{"compound": "clean Si(100)-p(2×2) buckled-dimer surface after addition of 16.9 F atoms per nm²", "system": "recoil ejection of F from the surface, kick along the outward normal to the F atom, which has 1 F-Si bond to the surface and is outermost, 1.18 nm² cell at 0 K, one trajectory after a recoil of 4.419 eV, the departing fragment being the kicked atoms with any ligands that hung on them, less any that have broken away", "method": "r2SCAN molecular dynamics", "remark": "may be off, as the trajectory didn't conserve energy well", "total on-site magnetic moment of the departing fragment's atoms at 241.64 fs [Bohr magnetons]": 0.07, "total on-site magnetic moment of the departing fragment's atoms at 287.51 fs [Bohr magnetons]": 0.10}
{"compound": "monoclinic ZrO2(-111), initially bare, with O replaced by 2 Br at 5.3 per nm²", "system": "recoil ejection of ZrBr2 from the surface, kick along the outward normal to the group ZrBr2 as a whole, which has 2 Zr-O and 2 Zr-Br bonds to the surface and whose Zr lies 1.93 Å below the highest atom, 1.33 nm² cell at 0 K, one trajectory after a recoil of 12.04 eV, the departing fragment being the kicked atoms with any ligands that hung on them, less any that have broken away", "method": "r2SCAN molecular dynamics", "remark": "may be off, as the trajectory didn't conserve energy well", "total on-site magnetic moment of the departing fragment's atoms at 16.96 fs [Bohr magnetons]": 0.00, "total on-site magnetic moment of the departing fragment's atoms at 34.95 fs [Bohr magnetons]": 0.00, "total on-site magnetic moment of the departing fragment's atoms at 55.49 fs [Bohr magnetons]": 0.00, "total on-site magnetic moment of the departing fragment's atoms at 79.11 fs [Bohr magnetons]": 0.00, "total on-site magnetic moment of the departing fragment's atoms at 103.11 fs [Bohr magnetons]": 0.00, "total on-site magnetic moment of the departing fragment's atoms at 132.22 fs [Bohr magnetons]": 0.00}
{"compound": "initially bare MgO(100), then modified (O replaced by 2 F: 8.5 per nm²)", "system": "recoil ejection of MgF from the surface, kick along the outward normal to the group MgF as a whole with ligands that it shared with its neighbours, which has 3 Mg-F, 1 Mg-O and 1 F-Mg bonds to the surface and whose Mg is outermost, 1.41 nm² cell at 0 K, one trajectory after a recoil of 9.7 eV, the departing fragment being the kicked atoms with any ligands that hung on them, less any that have broken away", "method": "r2SCAN molecular dynamics", "total on-site magnetic moment of the departing fragment's atoms at 8.3 fs [Bohr magnetons]": 0.00, "total on-site magnetic moment of the departing fragment's atoms at 17.18 fs [Bohr magnetons]": 0.00, "total on-site magnetic moment of the departing fragment's atoms at 26.19 fs [Bohr magnetons]": 0.00, "total on-site magnetic moment of the departing fragment's atoms at 37.92 fs [Bohr magnetons]": 0.00, "total on-site magnetic moment of the departing fragment's atoms at 53.57 fs [Bohr magnetons]": 0.00, "total on-site magnetic moment of the departing fragment's atoms at 74.62 fs [Bohr magnetons]": 0.00}